Computed values

Compound & Symmetry & System & Method & Remark & Result \\
\hline
NiSn(BO3)2 & R-3 & 300 K & r2SCAN+U & - & 50% thermal conductivity accumulation frequency 94 1/cm; 90% thermal conductivity accumulation frequency 201 1/cm \\
LaAgOSe & P4/nmm & - & r²SCAN & - & shortest La–O bond length 2.39 Å; shortest Ag–Se bond length 2.77 Å \\
In3AsSe3 & Cm & - & r2SCAN+rVV10 and r2SCAN & - & maximum e33 over all directions 0.26 C/m2; maximum longitudinal piezoelectric strain constant 5.0 pC/N; largest shear piezoelectric strain coefficient 9.4 pC/N; hydrostatic d coefficient magnitude 3.4 pC/N; largest longitudinal piezoelectric voltage constant 52.4 mV m/N; maximum piezoelectric coupling k² for the thickness mode 1.2 % \\
Ag2InBSe4 & I-4 & - & r2SCAN + spin-orbit coupling & The undoped crystal's own electrons and holes change the coefficient by 10 μV/K or more up to 10¹⁸ per cm³ at 900 K, and the second set's often at heavier doping and lower temperature too. Those values hang on the gap, and on giving electrons and holes the same relaxation time. r2SCAN usually makes a gap too narrow. HSE06 gives these bands a gap of 1.51 eV & thermoelectric power of the undoped crystal at 600 K with density-of-states scattering -728 uV/K; thermoelectric power of the undoped crystal at 900 K with density-of-states scattering -460 uV/K \\
BaAg2SnSe2S2 & C2 & at 300 K & r2SCAN+rVV10 & - & κ_lat (a axis) 0.57 W/m·K; lattice contribution to the b-axis thermal conductivity 0.48 W/m·K; c-axis phonon thermal conductivity kph 0.77 W/m·K \\
Ni2Te3O8 & C2/c & 300 K & r2SCAN+U & - & lattice thermal conductivity (kL) 3.7 W/m·K; phonon thermal conductivity of the isotopically pure crystal 3.7 W/m·K; κL at 100 nm grain size 2.6 W/m·K; phononic thermal diffusivity 1.6 mm²/s; isochoric volumetric heat capacity 2.27 MJ/(m³ K); heat-capacity-weighted relative anharmonic linewidth (% of phonon frequency) 2.2 \\
PdSnS & Pca21 & - & HSE06 + spin-orbit coupling & - & intrinsic electrical conductivity in the a direction divided by the relaxation time at 300 K 0.0038 ×10¹⁸ per Ω m s; intrinsic electrical conductivity in the a direction divided by the relaxation time at 600 K 0.31 ×10¹⁸ per Ω m s; intrinsic electrical conductivity in the a direction divided by the relaxation time at 900 K 1.7 ×10¹⁸ per Ω m s; intrinsic b-axis conductivity normalised by the relaxation time τ at 300 K 0.0048 ×10¹⁸ per Ω m s; intrinsic b-axis conductivity normalised by the relaxation time τ at 600 K 0.43 ×10¹⁸ per Ω m s; intrinsic b-axis conductivity normalised by the relaxation time τ at 900 K 2.5 ×10¹⁸ per Ω m s \\
BiScSe3 & P21/m & at 300 K & r2SCAN+rVV10 & - & lattice contribution to the thermal conductivity along a within one grain of size 100 nm 0.94 W/m·K; κL along b in a single 100 nm grain 2.1 W/m·K; c-axis κph within one 100 nm crystallite 0.76 W/m·K \\